First-principles data

ZrPdGe (space group Pnma, no. 62); r2SCAN; Fermi velocity (RMS average) 3.25 10⁵ m/s; ωp,a 0.86 eV; b-axis plasma energy ħω_p 1.11 eV; ωp,c 0.83 eV
Sc6Fe2In (space group Immm, no. 71); r2SCAN; ΔEf -0.17 eV atom⁻¹
PbPdBr6 (space group C2/c); HSE06; calculated VBM–CBM gap 1.72 eV
NaLaW2O8 (sodium lanthanum tungstate) (space group I-4, no. 82); HSE06; calculated minimum direct band gap 5.85 eV; calculated Eg (with SOC) 5.73 eV; ρ 6.50 g/cm^3; energy relative to competing phases -19 meV per atom; vs experiment: NaLaW2O8 (I41/a): optical gap = 4.07 eV (powder, UV absorption spectroscopy)
CuGa2AsSe2(001) surface (space group I-4m2, no. 119); r2SCAN+rVV10 (remark: may be polar); surface energy per unit area 1.30 J/m²
Mn3Ta2O8 (space group I41/a, no. 88); r2SCAN+U (remark: without LO-TO splitting); top zone-centre optical mode 875 cm^-1
In2O(PO4) (space group P-1); r2SCAN+rVV10; total magnetic moment per atom 0.00 μB/atom
pyrochlore indium germanate; HSE06; calculated minimum direct band gap 3.17 eV; ρ 7.05 g/cm^3; energy relative to competing phases 30 meV per atom; vs experiment: In2Ge2O7 (C2/m): band gap = 4.43 eV
YCrO4F (space group P21/c, no. 14); r2SCAN+U; modulus of rigidity (G) 39 GPa; Young's modulus E 101 GPa
Ca9In3O2 (space group P-3m1, no. 164); r2SCAN, with independent particles; imaginary refractive index k of the film at 193 nm 1.54; thin-film refractive index (n) at λ = 193 nm 0.96
BaBi2O4 (space group C2/m), wavelength: 280, thickness: 1000, diameter: 30, bias: 2, gap: HSE06, bands: semilocal; AMSET (on r2SCAN's bands); μe in the photodiode 31.5 cm² V⁻¹ s⁻¹; photodiode hole mobility μh 3.1 cm² V⁻¹ s⁻¹
Sr4Rh3C5 (space group C2/m, no. 12); PBEsol; mean atomic volume 18.5 Å³ per atom
Y4RuCd (space group F-43m); r2SCAN; ΔEf -0.33 eV atom⁻¹
Sr2MgGe2O7 melilite; r2SCAN; total magnetic moment per atom 0.00 μB/atom
ScNbNi2Pb2(0001) surface (space group R3m, no. 160), no spin; r2SCAN (remark: may be polar); surface energy per unit area 1.48 J/m²
RuTa2O7F(110) surface (space group Cmmm, no. 65); r2SCAN; surface energy per unit area 0.80 J/m²
LiNiBe4 (space group F-43m, no. 216); r2SCAN; mean atomic volume 8.8 Å³ per atom
YNi5 (space group P6/mmm), (30-31) surface; r2SCAN; work function Φ 3.96 eV
Mn3O5(OH) (space group Cm); Meep, on r2SCAN with the gap of HSE06; extinction ratio of the wire grid at 365 nm 8.2 dB; WGP transmittance at 365 nm 81 %
MgBe2N2 (space group P-3m1), (10-11) surface; r2SCAN; surface energy per unit area 1.22 J/m²
In2Te (space group P-3m1); Eliashberg theory (on r2SCAN's linear response, with PBEsol's spin-orbit correction); λ⟨ω²⟩ (r2SCAN, with any SOC correction) 41 meV²; ω_log (r2SCAN, with any SOC correction) 7.1 meV
wurtzite gallium bismuthide; HSE06+D3; calculated VBM–CBM gap 0.00 eV
Sc2AsS (space group I41/amd); r2SCAN; ΔEf -1.88 eV atom⁻¹
CuGaGeTe4 (space group I-4, no. 82); strained cells' levels (r2SCAN, without spin-orbit coupling); DP constant for holes 2.3 eV